Computed values

B-Nb2O5 (C2/c), B on Nb's site
functional: HSE
nearest-neighbor B-O distance (charge state +3): 1.36 Å
B displacement from the ideal lattice site, charge state +3: 1.54 Å
nearest-neighbor B-O distance (charge state +2): 1.36 Å
B displacement from the ideal lattice site, charge state +2: 1.57 Å
nearest-neighbor B-O distance (charge state -2): 1.34 Å
B displacement from the ideal lattice site, charge state -2: 1.16 Å

orthorhombic molybdic oxide, B_Mo
functional: HSE
nearest-neighbor B-O distance (charge state -1): 1.31 Å
B displacement from the ideal lattice site, charge state -1: 0.74 Å
nearest-neighbor B-O distance (charge state -3): 1.24 Å
B displacement from the ideal lattice site, charge state -3: 1.13 Å